| Compound | Symmetry | Functional | on-site magnetic moment m_Th [μ_B] |
|---|---|---|---|
| Ce₅ThN₆ | #12 | r2SCAN meta-GGA | 0.03 |